compound	space group	system	functional	remark	result	experiment
Cu₃Mo₂O₉	#2	-	harmonic phonons (r2SCAN+U, with PBEsol+U's Born charges)	-	lowest optical phonon at Γ (negative if imaginary) by r2SCAN+U 55 cm⁻¹; mean phonon frequency by r2SCAN+U 370 cm⁻¹; zero-point energy by r2SCAN+U 68.8 meV per atom; top of the phonon spectrum by r2SCAN+U 995 cm⁻¹; root-mean-square displacement of Cu along one axis at 0 K by r2SCAN+U 0.0444 Å; mean force constant of Cu by r2SCAN+U 206 N/m	-
Cu₂Mg₃(AsO₄)₄	#1	-	r2SCAN+U	-	density 4.07 g/cm³; energy above competing phases 117 meV/atom	-
MgCdSn₂As₄	#82	-	an optimally tuned hybrid (PBE-based, with a spin-orbit correction)	-	calculated excess of the least direct gap over the band gap, by the optimally tuned hybrid 0.00 eV	-
K₄BeP₂	#166	-	BSE on r2SCAN	-	linear dichroism of the Be K edge 14.69 Mb; depth of the Be K edge's first peak under the conduction band by the Bethe-Salpeter equation 1.2 eV	-
Sr₅Sn₂As₆	#55	-	r2SCAN+rVV10	-	energy of formation -1.10 eV per atom	-
La₂SnO₅	#62	-	r²SCAN	-	density 6.39 g/cm³; energy above competing phases 54 meV/atom; cohesive energy 6.20 eV/atom	-
rock-salt protactinium mononitride	-	-	the bands' velocities (r2SCAN, with PBEsol's spin-orbit correction)	-	plasma energy in r2SCAN 4.22 eV	-
Zn₂Ge₃O₈	#212	-	r2SCANh, of the electrons alone, at long wavelengths	-	birefringence 0.000; refractive index 1.874	-
Y₃TeSe₃	#214	-	r2SCAN, for the best-conducting or the mean polarisation	-	energy of the lowest plasmon for the best-conducting or the mean polarisation 1.19 eV	-
HfV₂O₆	#12	-	Boltzmann equation in r2SCAN+U	without scattering by spins	ratio of the best direction's lattice thermal conductivity to the worst's at 300 K by the Boltzmann equation in r2SCAN+U 1.91; lattice thermal conductivity in its worst direction at 300 K by the Boltzmann equation in r2SCAN+U 4.64 W/(m K); mean lattice thermal conductivity at 300 K by the Boltzmann equation in r2SCAN+U 6.98 W/(m K); mean lattice thermal conductivity in r2SCAN+U at 300 K in grains of 50 nm 4.0 W/(m K)	-
wurtzite-derived magnesium germanium nitride	-	-	phonons at Γ and the response to a field (r2SCAN)	-	static permittivity, as AMSET was given it 8.7; polar phonon's effective energy 93 meV	-
Y2CuTe	Cmcm	-	r2SCAN+rVV10	-	density 6.08 g/cm³; energy above competing phases 45 meV/atom; cohesive energy 4.71 eV/atom; states at Fermi level 0.45 per eV per atom	-
Heusler Ni₂MnSb	#225	j: 1.2, double counting: fixed, bands: r2scan, kelvin: 600	r2SCAN+DMFT at 600 K with J = 1.2 eV and a fixed double counting	-	resistivity's change with a tenth of the assumed scattering rate 34 %; paramagnet's electronic thermal conductivity at 600 K by DMFT 16.3 W/(m K)	-
LaFe₂Al₈	#55	-	r2SCAN+DMFT at 600 K with a fixed double counting, paramagnetic, from the conductivity under 0.5 eV	-	plasma energy of the conductivity under 0.5 eV by DMFT 3.24 eV	-
BaMnP₂O₇	#2	-	r2SCAN+U	-	volume 13.3 Å³ per atom	-
Li₃VS₄	#215	-	r²SCAN	-	lattice thermal conductivity in its best direction at 300 K by the Boltzmann equation in r2SCAN 2.59 W/(m K)	-
wallisite (TlPbCuAs₂S₅)	-	-	r2SCAN+rVV10	-	density 5.68 g/cm³; energy above competing phases 11 meV/atom; cohesive energy 3.46 eV/atom	density 5.71 g/cm³ (wallisite, calculated from X-ray cell)
Y₂HfO₅	#63	-	HSE06	-	calculated band gap 5.82 eV	-
Cr3MoO6	R3	-	r2SCAN+U	-	net moment 0.00 μB per atom	-
scandium(III) molybdate (Sc₂Mo₃O₁₂)	#60	-	HSE06	-	calculated band gap 5.15 eV	-
CaMnSnO₄	#74	-	r2SCAN+U	-	calculated least direct gap 1.07 eV; calculated band gap with spin-orbit coupling 1.07 eV	-
Zr₃FeN (023)	#63	-	r²SCAN	-	work function 3.84 eV	-
Na₁₂Hg	#204	-	r²SCAN	-	net moment 0.00 μB per atom	-
Mg₄CdTe₅	#82	-	HSEsol	-	electronic permittivity 5.39; lowest optical vibration at Γ 52 cm⁻¹; highest vibration at Γ, with the longitudinal shift 287 cm⁻¹	-